Simulation summary

* Zr6PtPd (I4/mmm), (100) surface, 9.3 Å film: HSE12s (remark: doubtful: it includes the strain energy of another functional's geometry) surface energy γ 1.64 J/m²
* BaRhAg₂In₄ (112̄0) surface (R3̄m), 9.2 Å thick layer: HSE (remark: doubtful: it includes the strain energy of another functional's geometry) surface energy γ 0.64 J/m²
* MgScPt (Pnma), (001) surface, 4.1 Å film: r²SCAN surface energy γ 1.11 J/m²
* Y₃AsS₂ (101̄0) surface (P3̄m1), 6.8 Å thick layer: HSE (remark: doubtful: it includes the strain energy of another functional's geometry) surface energy γ 1.17 J/m²
* RbBeF₃ (001) surface (P2₁2₁2₁), 18.8 Å thick layer: HSEsol (remark: doubtful: it includes the strain energy of another functional's geometry) surface energy γ 0.15 J/m²
* dihafnium sulfide (112̄0) surface (P3̄m1), 5.1 Å thick layer: r²SCAN surface energy γ 1.81 J/m²
* SrAl₂Te₄ (100) surface (I422), 4.1 Å thick layer: PET-OMAD-S (machine-learned potential) surface energy γ 0.21 J/m²
* ZnAl₃ (010) surface (C2/m), 7.0 Å thick layer: GGA-PBEsol surface energy γ 1.06 J/m²
* half-Heusler ZrNiGe (F-43m), (110) surface, 4.1 Å film: rVV10 (remark: doubtful: it includes the strain energy of another functional's geometry) surface energy γ 2.00 J/m²
* Ni₃AuZn₂ (110) surface (P4/mmm), 5.9 Å thick layer: PET-OMat-S (machine-learned potential) surface energy γ 1.40 J/m²
* Ta₂W₃ (001) surface (P4/mmm), 8.0 Å thick layer: HSE (remark: doubtful: it includes the strain energy of another functional's geometry) surface energy γ 4.85 J/m²
* Ti4CuAl3 (R3m), (11-20) surface, 4.3 Å film: r²SCAN surface energy γ 1.68 J/m²
* ScCo₄Sn₂Ge₄ (001) surface (I4̄2m), 4.1 Å thick layer: GGA-PBEsol surface energy γ 1.65 J/m²
* TiTaZnC (112̄0) surface (R3m), 9.2 Å thick layer: r²SCAN surface energy γ 2.32 J/m²
* Rh₃NiAl₆ (112̄0) surface (P3m1), 6.2 Å thick layer: WC (remark: doubtful: it includes the strain energy of another functional's geometry) surface energy γ 1.83 J/m²
* Sc₂In₂S (112̄0) surface (R3̄m), 7.0 Å thick layer: PET-MAD-S 1.6 (machine-learned potential) surface energy γ 0.93 J/m²
* LaAg₂Al₂ (100) surface (I4/mmm), 6.7 Å thick layer: GGA-PBEsol surface energy γ 1.27 J/m²
* MnCo₄Ni₄ (100) surface (I4/mmm), 11.1 Å thick layer: HSE (remark: doubtful: it includes the strain energy of another functional's geometry) surface energy γ 2.02 J/m²
* Li2ZnSi (P63/mmc), (0001) surface, 12.2 Å film: GGA-PBEsol surface energy γ 0.44 J/m²
* V5Al3 (I-4m2), (100) surface, 3.7 Å film: GGA-PBEsol surface energy γ 2.36 J/m²
* Ba2AuN2 (C2/c), (010) surface, 4.3 Å film: r2SCAN+D4 surface energy γ 0.62 J/m²
* LaRhSn2 (Cmcm), (100) surface, 11.3 Å film: r²SCAN surface energy γ 1.13 J/m²
* CaNiSi₂ (001) surface (Cmcm), 7.8 Å thick layer: r²SCAN surface energy γ 1.32 J/m²
* wolframite-type gallium tantalate (010) surface, 11.2 Å thick layer: r²SCAN surface energy γ 1.48 J/m²
* CuGe₂P₃ (010) surface (Cc), 5.7 Å thick layer: GGA-PBEsol surface energy γ 0.94 J/m²
* Pt₂NiCu₉ (0001) surface (P3̄m1), 18.8 Å thick layer: HSE (remark: doubtful: it includes the strain energy of another functional's geometry) surface energy γ 1.30 J/m²
* CaPt₄Ge₂ (001) surface (P4₂/mnm), 9.8 Å thick layer: GGA-PBEsol surface energy γ 1.53 J/m²
* silver thioarsenate (100) surface (Pmn2₁), 11.6 Å thick layer: r2SCAN+D3(BJ)-ATM surface energy γ 0.44 J/m²
* Mn₂GaGe (100) surface (I4mm), 5.4 Å thick layer: GGA-PBEsol (remark: doubtful) surface energy γ 2.00 J/m²
* MnGaGe (001) surface (I4/mmm), 5.7 Å thick layer: HSE (remark: doubtful: it includes the strain energy of another functional's geometry) surface energy γ 0.71 J/m²
* MgSc₂Au₂ (100) surface (P4/mbm), 15.3 Å thick layer: r²SCAN surface energy γ 1.53 J/m²
* LaIrGa₃ (100) surface (I4mm), 6.4 Å thick layer: r²SCAN surface energy γ 1.25 J/m²